Computed values

[optPBE-vdW] Ca3Cu2 [P-3m1]: formation energy = -0.09 eV per atom
[WC] SrSn2Ge2 [P-3m1]: formation energy = -0.33 eV per atom
[r2SCAN+rVV10] In8P4As3Sb [P3m1]: formation energy = -0.30 eV per atom
[HSE06] BaSrInRh3O8 [R3m]: formation energy = -1.57 eV per atom
[LDA] TiMo3 [P4/mmm]: formation energy = -0.14 eV per atom
[PBEsol] BaSr3Mg2Sb3As [Cm]: formation energy = -0.96 eV per atom
[r2SCAN] MgCdHg3Te5 [R3m]: formation energy = -0.44 eV per atom
[HSE06+D3(BJ)] TiSnPtSe6 [Cm]: formation energy = -0.70 eV per atom
[MACE-MPA-0 (machine-learned potential)] α-quartz SiO2 [P3221]: formation energy = -2.97 eV per atom; vs experimental value: formation enthalpy -910.94 kJ/mol (alpha, 298 K)
[LDA] In3As2P [I-4m2]: formation energy = -0.20 eV per atom
[r2SCAN] Ca2MgS3 [P-3m1]: formation energy = -2.17 eV per atom
[PBEsol] TiNbSb [I4mm]: formation energy = -0.38 eV per atom
[r2SCAN+rVV10] Ni8Li3Cu [P-3m1]: formation energy = 0.06 eV per atom
[MACE-MPA-0 (machine-learned potential)] ZrNiSn [P63mc]: formation energy = -0.63 eV per atom
[LDA] half-Heusler ZrPtSn: formation energy = -1.08 eV per atom
[HSE06] SnPAsO6 [P312]: formation energy = -1.50 eV per atom
[LDA] PbCd4SeTe4 [I4/mmm] (remark: doubtful: it includes the strain energy of another functional's geometry): formation energy = -0.28 eV per atom
[MACE-MPA-0 (machine-learned potential)] SrLaTi2O6 [I-42m]: formation energy = -3.36 eV per atom
[PET-OMAD-S (machine-learned potential)] LiYRhSb [F-43m]: formation energy = -0.84 eV per atom
[SOGGA11] Mo2WMn6Pt3 [C2/m] (remark: doubtful: it includes the strain energy of another functional's geometry): formation energy = -0.17 eV per atom
[PBEsol] Ba2YTaO6 [C2/m]: formation energy = -3.27 eV per atom
[r2SCAN] W8Hg [I4/mmm]: formation energy = 0.32 eV per atom
[PBEsol] Hf3VC4 [Pmmm]: formation energy = -0.79 eV per atom
[PET-OMAD-S (machine-learned potential)] Al3P2As [C2/m]: formation energy = -0.25 eV per atom